* Ac<sub>2</sub>MnNiO<sub>6</sub> (I4/m): r2SCAN+U fit to orders, Monte Carlo Curie temperature from energy mapping 322 K
* BaMnO<sub>2</sub> (P4<sub>1</sub>2<sub>1</sub>2): DFT (r2SCAN) net spin moment 0.00 μB/atom
* C3NCl (P21/m): r2SCAN+D4 average volume per atom 17.5 Å3/atom
* Sr2PtGeO6 (Fm-3m): DFT (r2SCAN) net spin moment 0.00 μB/atom
* BaFe<sub>2</sub>O<sub>5</sub>Sr (C2): r2SCAN+rVV10 formation energy per atom -2.35 eV atom⁻¹
* FeNa<sub>2</sub>O<sub>3</sub> (Cmc2<sub>1</sub>): DFT (r2SCAN) formation energy per atom -1.61 eV atom⁻¹
* MoSi<sub>3</sub>U<sub>4</sub> (I4/mcm): DFT (r2SCAN) calculated bandgap energy 0.00 eV
* Cs<sub>2</sub>H<sub>2</sub>Pd (I4/mmm): DFT (r2SCAN) formation energy per atom -0.31 eV atom⁻¹